Ga₃CoY in Pm3̄m was studied in r2SCAN, where its logarithmic volume derivative of the magnetic moment equals 3.15 and its inverse volume compressibility equals 96.0 GPa.
Within r2SCAN+U, Ni₂PbTl₂O₆ in C2/m is found to have a D(EF) of 0.27 per eV per atom.
Within r2SCAN, Pd₅MgAs in P4/mmm is found to have a C11 of 207 GPa, a C12 of 130 GPa, a C13 of 116 GPa, a C33 of 210 GPa, a C44 of 66.1 GPa and a C66 of 81.6 GPa.
Ga₂Cu₂La in I4/mmm was studied in r2SCAN, where its unscreened Drude plasma energy equals 5.41 eV, its smallest eigenvalue of the unscreened plasma frequency tensor equals 5.12 eV, its lowest-energy plasmon equals 13.56 eV, its −ε′/ε″ (633 nm) equals 0.69, its solar absorptivity of the opaque material equals 38 % and its daylight transmission at 10 nm thickness equals 42 %.